Simulation summary

Ga3Ir3TiHf2Ca3 (Imm2)
functional: r²SCAN
mean atomic volume: 17 Å³/atom

IrMn2Sc3Ge3 (Amm2)
functional: r²SCAN
mean atomic volume: 17 Å³/atom